BrClIKPb (Pmmm) by LDA => harmonic mean of the directional hole effective masses 0.095 m_0, GH 8.09 GPa, VRH Young's modulus 22.18 GPa